Computed values

GGA-PBE gives the tin tungsten oxide SnWO₅ [Pmn2₁, no. 31] (uniaxial strain ε = +1.6% along [001]) a mean atomic volume of 14.6 Å^3/atom. LDA predicts that Ga3NPAs [P3m1] has a mean atomic volume of 17.7 Å^3/atom. PBE+D3(BJ) predicts that orthorhombic ZnSiN2 [Pna21] (-1.5% uniaxial strain along [010]) (remark: doubtful) has a hole effective mass (harmonic mean over directions) of 1.226 m_0. PW91 gives a freestanding sheet of HfSeTe an E_vac − E_CBM of 5.17 eV. PBE+D3(BJ) gives a sheet of Sb2Te3 (-1.5% biaxial strain in its plane) an E_vac − E_CBM of 3.86 eV. GFN1-xTB (tight binding) predicts that the tungsten molybdenum selenide WMoSe₄ [P-6m2, no. 187] (-1% (0001) biaxial strain) (remark: doubtful: it relaxed to a cell whose proportions differ from the given one's by over 8%) has a strain-induced change in total energy of 2.158 meV/atom and a mean in-plane normal stress in the tension-positive convention of -1.823 GPa. PBE+D3(BJ) gives Hf2Ta2TiSe10 [P3m1] (+1.5% biaxial strain in the (0001) plane) an average DOS within approximately ±0.4 eV of the Fermi level of 0.362 states/eV per atom, a strain-induced change in total energy of 4.101 meV/atom and a mean in-plane normal stress in the tension-positive convention of 2.001 GPa. HSE06@PBE predicts that monoclinic indium germanate (uniaxial strain ε = +0.5% along [001]) has a calculated lowest direct bandgap of 3.756 eV. In the lab, unstrained In2Ge2O7 (C2/m) shows a band gap of 4.43 eV. GGA-PBE gives cubic strontium zirconate a ρ of 5.176 g/cm^3 and an a-axis length of 4.175 angstrom. In the lab, it shows a density of 5.48 g/cm³ (cubic, theoretical (X-ray) density) and a = 4.154 Å (cubic perovskite, high-temperature phase, stable above 1360 K). GGA-PBE predicts that yttrium orthoaluminate [R32, no. 155] (remark: doubtful) has a hole effective mass (harmonic mean over directions) of 1.733 m_0. GGA-PBEsol predicts that In2GaSbAs2 [P3m1] has a mean atomic volume of 28.7 Å^3/atom. RPBE predicts that CNTi₂ [R-3m, no. 166] has a mean atomic volume of 10.1 Å^3/atom. LDA gives titanium disulfide [P-3m1, no. 164] (remark: without LO-TO splitting) a highest phonon wavenumber at q = 0 (without LO–TO splitting) of 391 cm-1. PET-OMAD-S (machine-learned potential) predicts that the W-Mo-Ru compound WMoRu₆ [P-6m2, no. 187] (remark: without LO-TO splitting) has a highest phonon wavenumber at q = 0 (without LO–TO splitting) of 254 cm-1. RPBE gives dhcp lanthanum [P6₃/mmc, no. 194] (remark: doubtful) a Fermi velocity averaged over the Fermi surface of 2.450 10⁵ m/s. GGA-PBE predicts that half-Heusler titanium cobalt antimonide (+1.2% (111) biaxial strain) has an ε(0) of 32.4.